DFT results

Q: What does DFT-r2SCAN give for GdCa3Te4 in #166 (temperature: 300)?
A: The share of the heat-carrying phonons' scattering that is by four-phonon collisions at 300 K by the Boltzmann equation in r2SCAN is 11.9 % and the free path beyond which half of the heat is carried at 300 K by the Boltzmann equation in r2SCAN is 51.7 nm.

Task: estimate the r2SCAN+rVV10 result for MnNaCl4 in #13 (temperature: 300).
Answer: share of the heat-carrying phonons' scattering that is by four-phonon collisions at 300 K by the Boltzmann equation in r2SCAN 23.2 % and free path beyond which half of the heat is carried at 300 K by the Boltzmann equation in r2SCAN 3.1 nm

Task: estimate the r2SCAN+rVV10 result for HgCuAgGeSe4 in #82 (temperature: 300).
Answer: share of the heat-carrying phonons' scattering that is by four-phonon collisions at 300 K by the Boltzmann equation in r2SCAN 37.0 % and free path beyond which half of the heat is carried at 300 K by the Boltzmann equation in r2SCAN 3.4 nm

Task: estimate the r2SCAN+rVV10 result for famatinite-type Cu3SbSe4 (temperature: 300).
Answer: share of the heat-carrying phonons' scattering that is by four-phonon collisions at 300 K by the Boltzmann equation in r2SCAN 15.3 % and free path beyond which half of the heat is carried at 300 K by the Boltzmann equation in r2SCAN 77.2 nm

Q: What does r2SCAN+rVV10 give for GaHo3Te2 in #12 (temperature: 300)?
A: The share of the heat-carrying phonons' scattering that is by four-phonon collisions at 300 K by the Boltzmann equation in r2SCAN is 9.5 % and the free path beyond which half of the heat is carried at 300 K by the Boltzmann equation in r2SCAN is 36.6 nm.

Q: What does DFT-r2SCAN give for Mo2WO6 in #14 (temperature: 300)?
A: The share of the heat-carrying phonons' scattering that is by four-phonon collisions at 300 K by the Boltzmann equation in r2SCAN is 1.7 % and the free path beyond which half of the heat is carried at 300 K by the Boltzmann equation in r2SCAN is 125.9 nm.

Task: estimate the DFT-r2SCAN result for LiNbO3-type InFeO3 (temperature: 300).
Answer: share of the heat-carrying phonons' scattering that is by four-phonon collisions at 300 K by the Boltzmann equation in r2SCAN 5.2 % and free path beyond which half of the heat is carried at 300 K by the Boltzmann equation in r2SCAN 84.2 nm

Task: estimate the DFT-r2SCAN result for monoclinic gadolinium tungstate (temperature: 300).
Answer: share of the heat-carrying phonons' scattering that is by four-phonon collisions at 300 K by the Boltzmann equation in r2SCAN 6.9 % and free path beyond which half of the heat is carried at 300 K by the Boltzmann equation in r2SCAN 22.0 nm

Task: estimate the r2SCAN+D4 result for RhLa2Br2 in #164 (temperature: 300).
Answer: share of the heat-carrying phonons' scattering that is by four-phonon collisions at 300 K by the Boltzmann equation in r2SCAN 9.2 % and free path beyond which half of the heat is carried at 300 K by the Boltzmann equation in r2SCAN 12.0 nm

Task: estimate the DFT-r2SCAN result for AlBa3O5 in #62 (temperature: 300).
Answer: share of the heat-carrying phonons' scattering that is by four-phonon collisions at 300 K by the Boltzmann equation in r2SCAN 5.9 % and free path beyond which half of the heat is carried at 300 K by the Boltzmann equation in r2SCAN 17.4 nm

Q: What does DFT-r2SCAN give for In2Y4N in #139 (temperature: 300)?
A: The share of the heat-carrying phonons' scattering that is by four-phonon collisions at 300 K by the Boltzmann equation in r2SCAN is 14.6 % and the free path beyond which half of the heat is carried at 300 K by the Boltzmann equation in r2SCAN is 24.3 nm.

Q: What does r2SCAN+D3 give for VZrCl6 in #163 (temperature: 300)?
A: The share of the heat-carrying phonons' scattering that is by four-phonon collisions at 300 K by the Boltzmann equation in r2SCAN is 11.5 % and the free path beyond which half of the heat is carried at 300 K by the Boltzmann equation in r2SCAN is 17.1 nm.

Q: What does DFT-r2SCAN give for Ca4Al6O12Te in I-43m?
A: The share of the heat-carrying phonons' scattering that is by four-phonon collisions at 300 K by the Boltzmann equation in r2SCAN is 19.7 %.

Task: estimate the DFT-r2SCAN result for MoHfN2 in #187 (temperature: 300).
Answer: share of the heat-carrying phonons' scattering that is by four-phonon collisions at 300 K by the Boltzmann equation in r2SCAN 4.0 % and free path beyond which half of the heat is carried at 300 K by the Boltzmann equation in r2SCAN 119.1 nm

Q: What does r2SCAN+rVV10 give for CaAs2P in #2 (temperature: 300)?
A: The share of the heat-carrying phonons' scattering that is by four-phonon collisions at 300 K by the Boltzmann equation in r2SCAN is 6.4 % and the free path beyond which half of the heat is carried at 300 K by the Boltzmann equation in r2SCAN is 25.9 nm.

Task: estimate the DFT-r2SCAN result for PtPb2O6 in #58 (temperature: 300).
Answer: share of the heat-carrying phonons' scattering that is by four-phonon collisions at 300 K by the Boltzmann equation in r2SCAN 8.0 % and free path beyond which half of the heat is carried at 300 K by the Boltzmann equation in r2SCAN 28.1 nm

Q: What does DFT-r2SCAN give for Fe2Al4O9 in P-3c1 (temperature: 300)?
A: The share of the heat-carrying phonons' scattering that is by four-phonon collisions at 300 K by the Boltzmann equation in r2SCAN is 3.5 % and the free path beyond which half of the heat is carried at 300 K by the Boltzmann equation in r2SCAN is 70.3 nm.

Task: estimate the r2SCAN+D4 result for SiTe (silicon monotelluride) in #62.
Answer: share of the heat-carrying phonons' scattering that is by four-phonon collisions at 300 K by the Boltzmann equation in r2SCAN 19.0 % and free path beyond which half of the heat is carried at 300 K by the Boltzmann equation in r2SCAN 17.3 nm

Q: What does DFT-r2SCAN give for Ti4FeMgO10 in #38 (temperature: 300)?
A: The share of the heat-carrying phonons' scattering that is by four-phonon collisions at 300 K by the Boltzmann equation in r2SCAN is 8.4 % and the free path beyond which half of the heat is carried at 300 K by the Boltzmann equation in r2SCAN is 53.5 nm.

Q: What does DFT-r2SCAN give for WLa2N3 in #15 (temperature: 300)?
A: The share of the heat-carrying phonons' scattering that is by four-phonon collisions at 300 K by the Boltzmann equation in r2SCAN is 2.6 % and the free path beyond which half of the heat is carried at 300 K by the Boltzmann equation in r2SCAN is 68.4 nm.

Task: estimate the DFT-r2SCAN result for Cd4Al6O12Te in I-43m.
Answer: share of the heat-carrying phonons' scattering that is by four-phonon collisions at 300 K by the Boltzmann equation in r2SCAN 9.0 %

Q: What does DFT-r2SCAN give for CdHg2Se3 in #44 (temperature: 300, grain: 20)?
A: The share of the heat-carrying phonons' scattering that is by four-phonon collisions at 300 K by the Boltzmann equation in r2SCAN is 44.8 % and the free path beyond which half of the heat is carried at 300 K by the Boltzmann equation in r2SCAN is 7.6 nm.

Q: What does DFT-r2SCAN give for Hg2PbO4 in #55 (temperature: 300)?
A: The share of the heat-carrying phonons' scattering that is by four-phonon collisions at 300 K by the Boltzmann equation in r2SCAN is 11.5 % and the free path beyond which half of the heat is carried at 300 K by the Boltzmann equation in r2SCAN is 3.1 nm.

Task: estimate the r2SCAN+D4 result for GeTe (germanium monotelluride) in #63.
Answer: share of the heat-carrying phonons' scattering that is by four-phonon collisions at 300 K by the Boltzmann equation in r2SCAN 15.9 %, free path beyond which half of the heat is carried at 300 K by the Boltzmann equation in r2SCAN 16.8 nm and rise in the lattice thermal conductivity in r2SCAN with dispersion forces at 300 K with one isotope of each element 2.6 %

Q: What does r2SCAN+rVV10 give for EuCd2I6 in P-31m (temperature: 300)?
A: The share of the heat-carrying phonons' scattering that is by four-phonon collisions at 300 K by the Boltzmann equation in r2SCAN is 13.2 % and the free path beyond which half of the heat is carried at 300 K by the Boltzmann equation in r2SCAN is 15.6 nm.

Task: estimate the r2SCAN+rVV10 result for Sn3Se4 in #55 (temperature: 300).
Answer: share of the heat-carrying phonons' scattering that is by four-phonon collisions at 300 K by the Boltzmann equation in r2SCAN 11.6 % and free path beyond which half of the heat is carried at 300 K by the Boltzmann equation in r2SCAN 10.3 nm

Q: What does DFT-r2SCAN give for Gd4NaS5 in #166 (temperature: 300)?
A: The share of the heat-carrying phonons' scattering that is by four-phonon collisions at 300 K by the Boltzmann equation in r2SCAN is 19.2 % and the free path beyond which half of the heat is carried at 300 K by the Boltzmann equation in r2SCAN is 66.7 nm.

Task: estimate the r2SCAN+rVV10 result for Ge3TeSe2 in #164 (temperature: 300).
Answer: share of the heat-carrying phonons' scattering that is by four-phonon collisions at 300 K by the Boltzmann equation in r2SCAN 7.6 % and free path beyond which half of the heat is carried at 300 K by the Boltzmann equation in r2SCAN 26.7 nm

Q: What does DFT-r2SCAN give for Cr2MnNiY4O12 in #2 (temperature: 300)?
A: The share of the heat-carrying phonons' scattering that is by four-phonon collisions at 300 K by the Boltzmann equation in r2SCAN is 5.2 % and the free path beyond which half of the heat is carried at 300 K by the Boltzmann equation in r2SCAN is 63.7 nm.

Task: estimate the r2SCAN+rVV10 result for BiInTe in P-3m1 (temperature: 300).
Answer: share of the heat-carrying phonons' scattering that is by four-phonon collisions at 300 K by the Boltzmann equation in r2SCAN 25.7 % and free path beyond which half of the heat is carried at 300 K by the Boltzmann equation in r2SCAN 37.4 nm

Q: What does r2SCAN+D4 give for Sb8Te9 in #166?
A: The share of the heat-carrying phonons' scattering that is by four-phonon collisions at 300 K by the Boltzmann equation in r2SCAN is 12.0 % and the free path beyond which half of the heat is carried at 300 K by the Boltzmann equation in r2SCAN is 9.6 nm.

Task: estimate the r2SCAN+rVV10 result for CuY5Te4 in #12 (temperature: 300).
Answer: share of the heat-carrying phonons' scattering that is by four-phonon collisions at 300 K by the Boltzmann equation in r2SCAN 9.9 % and free path beyond which half of the heat is carried at 300 K by the Boltzmann equation in r2SCAN 24.7 nm